DFT results

TiS2 (P-3m1, No. 164) was studied in DFT-LDA (remark: without LO-TO splitting), where its ω_max(Γ) equals 393 cm⁻¹.

Within GGA-PBEsol, AuInSn2 (P-3m1) is found to have an E_form of -0.1 eV/atom.

InGaAl2P4 (Pm) (-1.5% uniaxial strain along [010]) was studied in r²SCAN, where its d_max from P to its first coordination shell equals 2.550 Å and its ⟨ε⊥⟩ equals 0.352 %.

Within GGA-PBE, Co2NiSi6 (Immm, No. 71) (under an applied pressure of 5 GPa) is found to have a d_max from Ni to its first coordination shell of 2.328 Å and a volume change of -2.687 %.